Calculated properties

Calculations on an O atom (neighbours Ga at 1.80 Å (which has 4 O), Zn at 1.93 Å (5 O), In at 2.10 Å (6 O)) in melt-quenched amorphous InGaZnO4 (quench rate 270 K/ps) (defect-free quenched configuration #2) with r²SCAN ΔSCF (remark: not checked against measurements; a learned potential made the glass) yield an O 1s binding energy relative to the average for oxygen in the defect-free film of -0.46 eV.